DFT results

At the HSE06 level, nickel in an interstitial position (Ni<sub>i</sub>) in sapphire (Al<sub>2</sub>O<sub>3</sub>) (charge +3, spin 1/2, about Ci symmetry, nucleus: Al with 6 O at 1.82 to 2.06 Å, 3.72 Å from the atom with the most spin, mean of 2 alike) shows a ²⁷Al quadrupolar coupling constant of 3.26 MHz, an EFG asymmetry parameter η of 0.80, an atomic spin population (Voronoi partitioning) of 0.003 electrons, a site-projected net spin of p character (PAW sphere) of 0.001 electrons and an integrated d spin density inside the atomic PAW sphere of 0.001 electrons.